Computed values

HISS gives Ga3ZnFe4 (R-3m, No. 166) (-2.4% [1-100] uniaxial strain) an electronic DOS in a window of about ±0.2 eV centered on the Fermi energy of 0.200 states/eV per atom, a spin polarisation in the vicinity of the Fermi level of -19.32 % and a max. atomic spin moment ms of 2.741 μB.

hybrid DFT (HSE06) gives Al8C2S7O (Cm, No. 8) (+1.5% biaxial strain parallel to (010)) a calculated energy band gap of 3.04 eV.

v2-sregTM predicts that TiCo7 (P-6m2) (+0.75% biaxial strain in the (0001) plane) (remark: doubtful) has a calculated energy band gap of 0.00 eV.

AM05 gives ZnCd2Se2Te (I-4m2, No. 119) a reciprocal of the direction-averaged inverse hole effective mass of 0.176 mₑ, a G_VRH of 14.82 GPa, a polycrystalline Young's modulus (Hill) of 40.49 GPa, a c11 of 79.39 GPa and a c12 of 29.66 GPa.